Calculated properties

1. carbon (C) (Fd-3m), substitutional Zn, charge -2: hybrid DFT (HSE06) (remark: from a small supercell, whose images affect the defect strongly) d_Zn–C (4 nearest C) 1.78 Å, Zn–C bond-stretching stiffness for each of the 4 C atoms closest to Zn 23.9 eV/Å²
2. 3C-carborundum (F-43m), Zn incorporated on the Si sublattice, charge -2: DFT (r2SCAN) d_Zn–C (4 nearest C) 2.03 Å, Zn–C bond-stretching stiffness for each of the 4 C atoms closest to Zn 6.2 eV/Å²